We ran r²SCAN+rVV10 on the reaction MoO2(acac)2 → MoO2(acac)* + acac* (MoO2(acac)2 = bis(acetylacetonato)dioxomolybdenum) on a-TiO2 with a surface OH coverage of 4.1 per nm² (surface cell area 1.46 nm²) (remark: not checked against measurements; one patch of a glass that a learned potential made) and found that its reaction energy (from the separated reactants to the adsorbed products) is -2.12 eV.
We ran r²SCAN+rVV10 on the band of the O-H stretch of OH bonded to Si (3 modes per cell) at the reacting site before the step O-H* + HfCl4 → O-HfCl3* + HCl on Si(100)-(2×1) surface made up of H–Si–Si–OH dimers with all OH groups on one side of the row (1.2 nm² surface cell) (remark: not checked against measurements; this method's intensities are noisy on Si and Ge, and weak ones by twofold or more) and found that its infrared intensity (per cell, field normal to the surface) is 60 km/mol.
We ran GGA-PBEsol on wurtzite GaN co-doped with Be on 2.08% of cation sites and O on 2.08% of anion sites (fully relaxed, single Ga47BeN47O SQS) (remark: the same calculation in r2SCAN+rVV10 missed its lab check) and found that its optical permittivity perpendicular to c is 5.79 and its optical permittivity along c is 5.96.
When [Zr(OH)4(H2O)2](aq) + HNO2(aq) = [Zr(NO2)(OH)3(H2O)2](aq) + H2O (ligand, in any protonation state: nitrite) is calculated with LC-ωPBE-D3(BJ)/SMD//B3LYP-D4 with no outer waters (remark: not checked against measurements, and ωB97M-V/SMD's mean absolute error on binding constants is 8.1 log units), the log10 of the equilibrium constant at 25 °C is 4.6.
When an isolated neutral Ca–Ta atom pair (lowest-energy spin-unrestricted solution found) is calculated with scalar-relativistic r²SCAN (remark: spin-contaminated, so the true ground state's may differ), the net number of unpaired spins (2.2 Å apart) is 5 and the net number of unpaired spins (2.4 Å apart) is 5.
We ran RPBE//rev-vdW-DF2 on CO on the Ru/Si-terminated CsCl-type RuSi(110) surface (remark: the same calculation in rev-vdW-DF2 missed its lab check) and found that its adsorption energy (negative if bound) is -1.40 eV and its formation energy (against CH4(g), H2O(g) and H2(g)) is 1.32 eV.
When the aqueous oxidation of the Si-Si bond of SiH3-SiH3 (a cluster model of silicon) by H2O2 with NH3 (3 additional explicit water molecules, 1 M preassociated etchant, stepwise oxidation) is calculated with LC-ωPBE-D3(BJ)/SMD//B3LYP-D4 (remark: this method missed its lab check), the Gibbs energy of the reactant complex relative to the separated reactants (25 °C) is 30.5 kJ/mol, the Gibbs energy of the first transition state relative to the separated reactants (Si-O forms, 25 °C) is 63.5 kJ/mol, the Gibbs energy of the intermediate relative to the separated reactants (adduct, 25 °C) is 58.5 kJ/mol, the Gibbs energy of the second transition state relative to the separated reactants (Si-O forms, Si-Si breaks and O-O breaks, 25 °C) is 108.8 kJ/mol and the Gibbs energy of the product complex relative to the separated reactants (25 °C) is -465.7 kJ/mol.
When an O atom (bonded to 3 Ga at 1.82 to 1.98 Å) (the lower in coupling of 2 such) in amorphous Ga2O3 (defect-free, quenched sample 4) is calculated with r²SCAN (remark: such values missed their lab check; a learned potential made the glass), the quadrupole coupling C_Q of ¹⁷O is -5.81 MHz and the field-gradient asymmetry η is 0.57.